{"compound": "Al2InGaTeSe3", "system": "sheet, +1% biaxial strain in its plane", "method": "PBE0@PBE", "calculated band gap E_g [eV]": 3.28}
{"compound": "ordered AgGaSe₀.₅S₁.₅", "space_group": "No. 1", "system": "biaxially strained by +2.4% in the (001) plane, cell otherwise fixed", "method": "SevenNet-l3i5 (machine-learned potential)", "remark": "doubtful", "strain energy [meV/atom]": 8.969, "⟨σ_∥⟩ (tension positive) [GPa]": 2.423}
{"compound": "Ga₂NP", "space_group": "No. 160", "system": "pressurized to 9 GPa", "method": "DFT (PBE)", "atomic volume [A^3/atom]": 15.0}
{"compound": "Li4AgInGe2", "space_group": "R-3m", "method": "PET-OMat-S (machine-learned potential)", "formation energy from the elements [eV/atom]": -0.26}
{"compound": "InBSb₂", "space_group": "No. 156", "system": "pressurized to 1.5 GPa", "method": "DFT (PBEsol)", "relative volume change [%]": -2.554}
{"compound": "anti-CdCl2-type Cs2O", "space_group": "R-3m", "system": "at 4 GPa", "method": "DFT (PBE)", "average electron effective mass [m_0]": 0.34}
{"compound": "Zr₂HF", "space_group": "No. 115", "method": "MACE-MPA-0 (machine-learned potential)", "remark": "doubtful: it relaxed to a cell whose proportions differ from the given one's by over 8%", "bulk modulus B [GPa]": 122}
{"compound": "Li₄TeSeO₈", "space_group": "No. 38", "system": "(001)-plane biaxial strain: +1.5%", "method": "SCAN", "remark": "doubtful", "directional harmonic mean hole mass ⟨1/m_h*⟩⁻¹ [m_0]": 2.753}
{"compound": "WTi", "space_group": "No. 65", "system": "(001)-plane biaxial strain: -2%", "method": "WC", "density of states N(E) averaged over approximately E_F ± 0.2 eV [states/eV per atom]": 1.396, "Fermi-surface average of v_F [10⁵ m/s]": 4.085}
{"compound": "Pt2GeSi", "space_group": "P4mm", "method": "MS2", "formation energy from the elements [eV/atom]": -0.45}
{"compound": "SnSi₅", "space_group": "No. 156", "method": "DFT-LDA", "elastic stiffness coefficient c44 [GPa]": 49.39, "VRH Poisson's ratio": 0.235, "Vickers hardness predicted by an empirical model [GPa]": 8.119, "longitudinal sound speed in the polycrystalline material [km s⁻¹]": 6.827, "transverse sound velocity v_t of the polycrystalline aggregate [km s⁻¹]": 4.019, "Debye temperature Θ_D from the average sound velocity [K]": 476.6}
{"compound": "CuO₂", "space_group": "No. 227", "method": "DFT (PBEsol)", "total magnetic moment per atom [μ_B/atom]": 0.33}